First-principles data

Calculations on Xe (xenon) in Fmmm with r2SCAN+D4+SOC yield an energy relative to the fcc structure of 20.40 meV/atom.
Calculations on Kr (krypton) in P6_3/mmc with r2SCAN+D3(BJ) yield an energy relative to the fcc structure of -0.01 meV/atom.
Calculations on Ar (argon) in R-3m with r2SCAN+D3(BJ)-ATM yield an energy relative to the fcc structure of -0.01 meV/atom.
Calculations on Rn in Fm-3m (started as R-3m) with HSE06+D3 yield an energy relative to the fcc structure of 0.00 meV/atom and a Poisson's ratio (Hill average) of 0.269.